Computed values

Nb2MoW (space group Imm2) / RPA@r²SCAN / enthalpy of mixing ΔH_mix from the Fd-3m end members NbW and NbMo -0.120 meV per atom